Simulation summary

Crystal, Method, Energy relative to the P63/m structure [meV/atom]
willemite-II trisilicon tetranitride, PET-MAD-S 1.6+D3(BJ) (machine-learned potential), 82.67